r2SCAN+rVV10 predicts that a freestanding (111)-oriented monoclinic ZrO$_2$ (P21/c) thin film with a thickness of 6 cation layers (bare, doped with 1 Sr for Zr and 1 O vacancy per 49 Å² cell, dopants in the outermost cation layer) (remark: not checked against measurements) has an average change in bond vectors upon doping, cation layer 1 counted from the surface near the dopants of 0.47 angstrom, an average change in bond vectors upon doping, cation layer 2 counted from the surface near the dopants of 0.19 angstrom, an average change in bond vectors upon doping, cation layer 3 counted from the surface near the dopants of 0.06 angstrom, an average change in bond vectors upon doping, cation layer 4 counted from the surface near the dopants of 0.02 angstrom, an average change in bond vectors upon doping, cation layer 5 counted from the surface near the dopants of 0.01 angstrom and an average change in bond vectors upon doping, cation layer 6 counted from the surface near the dopants of 0.01 angstrom.

r2SCAN+rVV10 predicts that a freestanding (111)-oriented monoclinic ZrO$_2$ (P21/c) thin film with a thickness of 6 cation layers (bare, doped with 2 N for O and 1 O vacancy per 49 Å² cell, dopants in the second cation layer) (remark: not checked against measurements; includes a lasting rearrangement of the host; includes a move of the O vacancy to the surface) has an average change in bond vectors upon doping, cation layer 1 counted from the surface near the dopants of 0.67 angstrom, an average change in bond vectors upon doping, cation layer 2 counted from the surface near the dopants of 0.24 angstrom, an average change in bond vectors upon doping, cation layer 3 counted from the surface near the dopants of 0.06 angstrom, an average change in bond vectors upon doping, cation layer 4 counted from the surface near the dopants of 0.02 angstrom, an average change in bond vectors upon doping, cation layer 5 counted from the surface near the dopants of 0.01 angstrom and an average change in bond vectors upon doping, cation layer 6 counted from the surface near the dopants of 0.00 angstrom.

r2SCAN+rVV10 predicts that a freestanding (-111)-oriented monoclinic Hf$_{0.5}$Zr$_{0.5}$O$_2$ (P21/c) thin film with a thickness of 6 cation layers (Hf and Zr in alternate planes, bare, doped with 1 Sr for Hf and 1 O vacancy per 44 Å² cell, dopants in the outermost cation layer) (remark: not checked against measurements) has an average change in bond vectors upon doping, cation layer 1 counted from the surface near the dopants of 0.48 angstrom, an average change in bond vectors upon doping, cation layer 2 counted from the surface near the dopants of 0.08 angstrom, an average change in bond vectors upon doping, cation layer 3 counted from the surface near the dopants of 0.02 angstrom, an average change in bond vectors upon doping, cation layer 4 counted from the surface near the dopants of 0.01 angstrom, an average change in bond vectors upon doping, cation layer 5 counted from the surface near the dopants of 0.00 angstrom and an average change in bond vectors upon doping, cation layer 6 counted from the surface near the dopants of 0.00 angstrom.

r2SCAN+rVV10 gives a freestanding (001)-oriented monoclinic Hf$_{0.5}$Zr$_{0.5}$O$_2$ (P21/c) thin film with a thickness of 6 cation layers (Hf and Zr in alternate planes, 2×1 cell, bare, doped with 2 Gd for Hf and 1 O vacancy per 53 Å² cell, dopants in the middle layers) (remark: not checked against measurements) an average bond-vector distortion on doping, cation layer 1 counted from the higher-vacuum-level face of the undoped film of 0.29 angstrom, an average bond-vector distortion on doping, cation layer 2 counted from the higher-vacuum-level face of the undoped film of 0.49 angstrom, an average bond-vector distortion on doping, cation layer 3 counted from the higher-vacuum-level face of the undoped film of 0.50 angstrom, an average bond-vector distortion on doping, cation layer 4 counted from the higher-vacuum-level face of the undoped film of 0.18 angstrom, an average bond-vector distortion on doping, cation layer 5 counted from the higher-vacuum-level face of the undoped film of 0.09 angstrom and an average bond-vector distortion on doping, cation layer 6 counted from the higher-vacuum-level face of the undoped film of 0.05 angstrom.

r2SCAN+rVV10 gives a free-standing (001) film of 6 cation layers cut from polar orthorhombic (Pca21) ZrO2 (polar axis c, 1×2 cell, with 2 × (OH⁻ added on the positive face and H⁺ added on the negative face), doped with 2 Lu for Zr and 1 O vacancy per 53 Å² cell, dopants in the middle layers) (remark: not checked against measurements; the doped film is only metastable) a layer-resolved mean bond-vector change on doping, cation layer 1 from the positive polar surface of 0.02 angstrom, a layer-resolved mean bond-vector change on doping, cation layer 2 from the positive polar surface of 0.05 angstrom, a layer-resolved mean bond-vector change on doping, cation layer 3 from the positive polar surface of 0.17 angstrom, a layer-resolved mean bond-vector change on doping, cation layer 4 from the positive polar surface of 0.32 angstrom, a layer-resolved mean bond-vector change on doping, cation layer 5 from the positive polar surface of 0.52 angstrom and a layer-resolved mean bond-vector change on doping, cation layer 6 from the positive polar surface of 0.49 angstrom.

r2SCAN+rVV10 predicts that a freestanding (001)-oriented monoclinic Hf$_{0.5}$Zr$_{0.5}$O$_2$ (P21/c) thin film with a thickness of 6 cation layers (Hf and Zr in alternate planes, 2×1 cell, bare, doped with 2 Sm for Hf and 1 O vacancy per 53 Å² cell, dopants in the middle layers) (remark: not checked against measurements) has an average bond-vector distortion on doping, cation layer 1 counted from the higher-vacuum-level face of the undoped film of 0.31 angstrom, an average bond-vector distortion on doping, cation layer 2 counted from the higher-vacuum-level face of the undoped film of 0.51 angstrom, an average bond-vector distortion on doping, cation layer 3 counted from the higher-vacuum-level face of the undoped film of 0.56 angstrom, an average bond-vector distortion on doping, cation layer 4 counted from the higher-vacuum-level face of the undoped film of 0.21 angstrom, an average bond-vector distortion on doping, cation layer 5 counted from the higher-vacuum-level face of the undoped film of 0.09 angstrom and an average bond-vector distortion on doping, cation layer 6 counted from the higher-vacuum-level face of the undoped film of 0.06 angstrom.